Simulation summary

Q: What does DFT (PBE) give for a neutral In vacancy (next to 3 As and 1 P) in In2Ga2PAs3 (space group R3m) (32-atom cell, from the pure elements)?
A: The E_form is 2.8 eV.

Task: estimate the revPBE result for a neutral sulfur vacancy defect (site 2 of 6) in MgCd4ZnS6 (space group P3m1, #156) (36-atom simulation cell, with respect to the elemental phases) (remark: doubtful: it includes the strain energy of another functional's geometry).
Answer: E_form 2.3 eV

Task: estimate the revTPSS result for a neutral S vacancy (site 2 of 2) in Cd5S2SeTe2 (space group Cm) (30-atom cell, from the pure elements) (remark: doubtful: it includes the strain energy of another functional's geometry).
Answer: E_form 2.5 eV

Task: estimate the PW91 result for a neutral B interstitial in ScTaC2 (space group R-3m) (28-atom cell, from the pure elements) (remark: doubtful: it includes the strain energy of another functional's geometry).
Answer: E_form 2.2 eV

Q: What does SevenNet-0 (machine-learned potential) give for neutral oxygen at an interstitial site in Ir (27-atom simulation cell, with respect to the elemental phases)?
A: The E_form is 1.5 eV.

Q: What does DFT (PBEsol) give for a neutral oxygen vacancy defect (site 1 of 3) in Al2O3 (space group R3m, #160) (35-atom cell, Al-rich growth conditions)?
A: The E_form is 0.6 eV.

Q: What does PBE+D3(BJ) give for neutral hydrogen at an interstitial site in willemite-II Si3N4 (28-atom cell, N-rich growth conditions) (remark: doubtful: it includes the strain energy of another functional's geometry)?
A: The E_form is 3.1 eV.

Q: What does DFT (PBE) give for a neutral oxygen vacancy defect (site 5 of 6) in K3TaNb2O9 (space group P4mm, #99) (30-atom simulation cell, with respect to the elemental phases)?
A: The E_form is 6.0 eV.

Q: What does DFT-LDA give for a neutral germanium vacancy defect (site 1 of 4) in Si3CGe2 (space group P3m1, #156) (36-atom simulation cell, with respect to the elemental phases) (remark: doubtful: it includes the strain energy of another functional's geometry)?
A: The E_form is 2.4 eV.

Task: estimate the PET-OMat-S (machine-learned potential) result for a neutral Ga vacancy (site 2 of 2) in GaAl2N3 (space group Cm) (24-atom cell, from the pure elements).
Answer: E_form 7.3 eV

Task: estimate the SevenNet-0 (machine-learned potential) result for a neutral Cd vacancy in ScCdAlO4 (space group R3m) (28-atom cell, from the pure elements).
Answer: E_form 4.1 eV

Q: What does DFT (PBEsol) give for neutral antisite gallium on the indium sublattice in InGaO3 (space group R32, #155) (40-atom simulation cell, with respect to the elemental phases)?
A: The E_form is -0.7 eV.

Q: What does WC give for a neutral selenium vacancy defect (site 3 of 3) in ordered CdS0.5Se0.5 (space group P3m1, #156) (36-atom simulation cell, with respect to the elemental phases) (remark: doubtful: it includes the strain energy of another functional's geometry)?
A: The E_form is 2.4 eV.

Q: What does DFT (PBE) give for neutral interstitial sulfur in Mg6SeSTe4 (space group C2/m, #12) (36-atom simulation cell, with respect to the elemental phases) (remark: doubtful: it includes the strain energy of another functional's geometry)?
A: The E_form is 0.8 eV.

Task: estimate the PET-OMAD-S (machine-learned potential) result for neutral hydrogen at an interstitial site in rhombohedral Sb (space group R-3m, #166) (32-atom simulation cell, with respect to the elemental phases).
Answer: E_form 0.8 eV

Q: What does PBE+D3 give for a neutral As vacancy in CuAu-ordered InAlAs2 (space group P-4m2) (under +2% of biaxial strain in the (001) plane, 32-atom cell, from the pure elements) (remark: doubtful: it includes the strain energy of another functional's geometry)?
A: The E_form is 3.3 eV.

Task: estimate the PBE+D3(BJ) result for a neutral silicon vacancy defect (site 1 of 2) in Si4C3Ge (space group P63mc, #186) (32-atom simulation cell, with respect to the elemental phases) (remark: doubtful: it includes the strain energy of another functional's geometry).
Answer: E_form 3.8 eV

Q: What does rev-vdW-DF2 give for a neutral Si interstitial in Ti2CoNiSi8 (space group Cmmm) (24-atom cell, from the pure elements) (remark: doubtful: it includes the strain energy of another functional's geometry)?
A: The E_form is 0.0 eV.

Q: What does DFT (PBE) give for neutral hydrogen at an interstitial site in rutile NiF2 (space group P42/mnm, #136) (24-atom cell, Ni-rich growth conditions)?
A: The E_form is 1.3 eV.

Q: What does SevenNet-0 (machine-learned potential) give for a neutral oxygen vacancy defect in hexagonal GdH3O3 (28-atom simulation cell, with respect to the elemental phases)?
A: The E_form is 4.0 eV.

Q: What does LAK give for a neutral silicon vacancy defect (site 2 of 2) in ordered Ge0.25Si0.75O2 (space group P-4, #81) (24-atom simulation cell, with respect to the elemental phases) (remark: doubtful: it includes the strain energy of another functional's geometry)?
A: The E_form is 16.2 eV.

Q: What does AM05 give for a neutral Si-on-Ni antisite in NiSi2 (space group Fm-3m) (24-atom cell, Ni-rich) (remark: doubtful: it includes the strain energy of another functional's geometry)?
A: The E_form is 3.6 eV.

Task: estimate the PET-OMAD-S (machine-learned potential) result for a neutral platinum vacancy defect in fluorite-type PtAl2 (space group Fm-3m, #225) (48-atom cell, Al-rich growth conditions).
Answer: E_form 1.0 eV

Task: estimate the PBE+D4 result for a neutral cadmium vacancy defect (site 2 of 5) in Cd5HgS3Te3 (space group Pm, #6) (24-atom simulation cell, with respect to the elemental phases).
Answer: E_form 2.3 eV

Task: estimate the DFT (PBE) result for a neutral zinc vacancy defect (site 1 of 2) in ordered Mg0.5Zn0.5O (space group R3m, #160) (32-atom simulation cell, with respect to the elemental phases).
Answer: E_form 5.4 eV

Task: estimate the DFT (r2SCAN) result for a neutral titanium vacancy defect (site 1 of 2) in PbTi3O8 (space group Cmmm, #65) (24-atom simulation cell, with respect to the elemental phases).
Answer: E_form 16.0 eV

Task: estimate the DFT (PBE) result for a neutral titanium vacancy defect in Ti2CN (space group R-3m, #166) (28-atom simulation cell, with respect to the elemental phases).
Answer: E_form 5.6 eV

Q: What does RPBE give for neutral antisite tellurium on the copper sublattice in chalcopyrite CuGaTe2 (32-atom simulation cell, with respect to the elemental phases) (remark: doubtful: it includes the strain energy of another functional's geometry)?
A: The E_form is 2.5 eV.

Q: What does PET-OMat-S (machine-learned potential) give for a neutral Se vacancy in a sheet of GaSe (36-atom cell, Se-rich)?
A: The E_form is 2.6 eV.

Task: estimate the DFT-LDA result for a neutral potassium vacancy defect in K2CaC2O6 (space group C2/m, #12) (33-atom simulation cell, with respect to the elemental phases) (remark: doubtful: it includes the strain energy of another functional's geometry).
Answer: E_form 4.3 eV

Q: What does PET-OMat-S (machine-learned potential) give for a neutral hydrogen vacancy defect in TiH (space group Fm-3m, #225) (54-atom cell, H-rich growth conditions)?
A: The E_form is 0.7 eV.

Q: What does r2SCAN+SOC give for neutral antisite zinc on the palladium sublattice (next to 3 La, 3 Pd and 6 Zn) in LaYPd5Zn5 (space group P3m1, #156) (36-atom simulation cell, with respect to the elemental phases) (remark: doubtful: it includes the strain energy of another functional's geometry)?
A: The E_form is 0.8 eV.